| compound | space group | case | theory | remark | result |
|---|---|---|---|---|---|
| Hg<sub>2</sub>Rb (011) surface | #74 | outermost layer Hg, subsurface Hg and Rb | DFT (r2SCAN) | - | out-of-plane displacement of outer mercury atoms (positive away from the slab centre) -0.37 Å |
| CoRhMnGe | #225 | disordered solid solution | DFT (r2SCAN) | - | mixing energy 4.7 meV/atom; ΔH<sub>mix</sub>/[x(1 − x)] 0.037 eV per shared site; net spin magnetic moment per atom 1.26 μB/atom; theoretical density 9.44 g cm⁻³; excess volume relative to Vegard's law 1.2 % |
| In<sub>3</sub>Rh<sub>2</sub>Y<sub>2</sub> (010) surface | #12 | outermost layer In3Rh2Y2, subsurface In3Rh2Y2 | DFT (r2SCAN) | - | direction-averaged surface stress (tensile positive) 1.6 N/m |
| BaCr2As2 | I4/mmm | (101) surface, ending in half a plane of Ba over Cr | DFT (r2SCAN) | - | E<sub>vac</sub> − E<sub>F</sub> 2.5 eV |
| rutile germanium dioxide | - | hydrogen–aluminum defect pair (H<sub>i</sub>–Al<sub>Ge</sub>) | hybrid DFT (HSE06) | - | binding energy E<sub>b</sub> (isolated defects minus complex) for Fermi energy at the valence band edge 0.34 eV; binding energy E<sub>b</sub> (isolated defects minus complex) for Fermi energy at mid-gap 0.57 eV; binding energy E<sub>b</sub> (isolated defects minus complex) for Fermi energy at the conduction band edge 0.57 eV; binding energy E<sub>b</sub> (isolated defects minus complex) for neutral pair from neutral constituents 4.08 eV |
| As2Se2S | C2/m | neutral S vacancy, S-rich | r2SCAN+rVV10 | - | defect formation enthalpy ΔH<sub>f</sub> 1.2 eV |
| Mg<sub>0.754</sub>Ca<sub>0.246</sub>S | #225 | disordered solid solution | DFT (r2SCAN) | - | E<sub>form</sub> -1.8 eV per atom |
| SnAlRu<sub>2</sub> (111) surface | #225 | outermost layer half a plane of Ru, subsurface Sn | DFT (r2SCAN) | - | E<sub>vac</sub> − E<sub>F</sub> 4.6 eV |
| OsNb<sub>2</sub>B<sub>2</sub> | #128 | neutral niobium monovacancy, Nb-rich conditions | DFT (r2SCAN) | - | unrelaxed formation energy E<sub>f</sub> 3.78 eV; Δμ<sub>tot</sub> 0.0 μ_B |
| BaPtTeO6 | P312 | (11-22) surface, ending in O over 2 O | DFT (r2SCAN) | - | E<sub>vac</sub> − E<sub>F</sub> 6.0 eV |
| GaS (gallium(II) sulfide) | #187 | fluorine-on-sulfur substitution, Wyckoff position 2i (2/3, 1/3, 0.15) | DD-RSH-CAM | - | E(0/+) - E<sub>VBM</sub> 1.47 eV; E<sub>CBM</sub> - E(0/+) 1.30 eV; E(−/0) - E<sub>VBM</sub> 1.69 eV; E<sub>CBM</sub> - E(−/0) 1.08 eV |
| orthorhombic silicon disulfide (110) surface | - | outermost layer S, subsurface S and 2 Si, from the bulk band edges | r2SCAN+rVV10 | - | CBM depth below vacuum 3.3 eV |
| C<sub>10</sub>H<sub>8</sub>N<sub>6</sub>Se<sub>2</sub>Zn (130) surface | #64 | outermost layer H, subsurface H (out of HSe), C (out of C<sub>4</sub>H<sub>2</sub>N), C, CH (out of C<sub>4</sub>H<sub>2</sub>N), H, N, HSe, C<sub>3</sub>HN (out of C<sub>4</sub>H<sub>2</sub>N), N, C, C<sub>2</sub>H<sub>2</sub>N (out of C<sub>4</sub>H<sub>2</sub>N), H, N, Zn, N and HSe, from the bulk band edges | hybrid DFT (HSE06) | - | VBM depth below vacuum 6.0 eV |
| CaZnOS | P63mc | N on S's site | r2SCAN with HSE06 band edges | - | number of unpaired electrons per defect of charge 0 1; number of unpaired electrons per defect of charge -1 0.00 |
| CrBa<sub>2</sub>O<sub>4</sub> (001) surface | #14 | outermost layer Ba, subsurface O, pattern: 2 of 2 that end so | r2SCAN+U | - | out-of-plane displacement of outer barium atoms (positive away from the slab centre) -0.17 Å |
| Li8TaNb7O24 | R3 | W on Ta's site | r2SCAN with HSE06 band edges | further charges may be stable | number of unpaired electrons per defect of charge +1 0.00; number of unpaired electrons per defect of charge 0 1; number of unpaired electrons per defect of charge -1 2 |